DFT results

r²SCAN+rVV10 gives triclinic Cl10Gd6Ir [P-1, No. 2] an electron mass 6° off the a-axis of 5.5 m_e, an electron effective mass at 17° from c* of 16 m_e and an electron effective mass at 17° from the b axis of 29 m_e.
DFT-r2SCAN predicts that orthorhombic IrLaZn3 [Cmcm, No. 63] has a Zn 3d orbital occupancy per atom of 10 and a Zn 3d-band center vs. E_F (occupied states) of -7.43 eV.
DFT-r2SCAN predicts that tetragonal AgLi2Sn2 [I41/amd, No. 141] has a ⟨q_Bader⟩(Li) of 0.87 e, a ⟨q_Bader⟩(Ag) of -0.78 e and a ⟨q_Bader⟩(Sn) of -0.48 e.
DFT-r2SCAN gives Ni8Ga2Si [C2/m] a free-carrier plasma frequency of 4.38 eV, a r.m.s. Fermi speed of 3.21 ×10⁵ m/s, a resistivity–mean free path product (ρλ) of 9.19 ×10⁻¹⁶ Ω m², a minimum plasma frequency of 3.97 eV, a largest principal value of ω_p of 4.80 eV and a product of resistivity and electron mean free path along the most favourable axis of 8.05 ×10⁻¹⁶ Ω m².
DFT-HSE06 gives trigonal Br8CaMn2Rb [P-3, No. 147] a calculated band-gap energy of 0.0 eV.
r²SCAN+U+rVV10 shifted to the HSE06 gap predicts that monoclinic Cl4OTlW [C2/m, No. 12] has a long-wavelength index of refraction of 2.31, an ion-clamped dielectric constant of 5.34, a refractive index at 589 nm of 2.54, an optical anisotropy Δn in the long-wavelength limit of 0.163, a birefringence Δn at 589 nm of 0.211 and a direct-transition absorption onset at α = 1 × 10⁴ cm⁻¹ of 2.32 eV.
r²SCAN+U predicts that trigonal F6KMoSr [P-31c, No. 163] has a heat of formation of -3.3 eV per atom.
DFT-r2SCAN gives delta-H2Zr [Fm-3m, No. 225] a ⟨q_Bader⟩(Zr) of 1.62 e and a ⟨q_Bader⟩(H) of -0.81 e.
DFT-r2SCAN gives tetragonal AsCu2La2O2Te [P4mm, No. 99] an EFG V_zz (Cu) of 1.28 ×10²¹ V/m², a Cu-site field-gradient asymmetry parameter of 0.34, a magnitude of C_Q(Cu) of 6.83 MHz, a highest pure quadrupole resonance frequency of copper of 3.48 MHz, an EFG V_zz (As) of -12.5 ×10²¹ V/m² and an As-site field-gradient asymmetry parameter of 0.00.
DFT-HSE06 gives monoclinic C3S3Ti2V4 [C2/c, No. 15] a calculated minimum vertical gap between the valence and conduction bands of 0.47 eV.
r²SCAN+rVV10 gives tetragonal AgBaPtSb2 [P4/nmm, No. 129] an average interband ε₂ between 800 and 2500 nm of 23.
DFT-r2SCAN predicts that PbCdOS [P63mc] has a CBM effective mass of 0.41 m_e.